PBE gives CdClCsI2 in Pmmm (+1% (010) biaxial strain, out-of-plane dimension fixed) a conduction-band effective mass of 0.27 mₑ. TPSS gives GeO8Sn3 in Immm a conduction-band effective mass of 0.19 mₑ.